OH-terminated amorphous SiO₂ (4.1 OH nm⁻²), C atom (in a molecule with no bond to the surface; bonded to 2 H, N and C) of intact adsorbed BuNH2, at a coverage of 0.69/nm² | r²SCAN on r²SCAN+rVV10 geometries (remark: one small patch, and a learned potential made the glass; the surface is metastable, as it has a lower form) | net Bader charge of the carbon atom in the ground state 0.33 e | Bader atomic charge q(C) in the core-hole final state, hole charge counted -0.74 e | increase in the adsorbate's Bader electron population with the core hole (an overestimate of the charge transfer) 0.09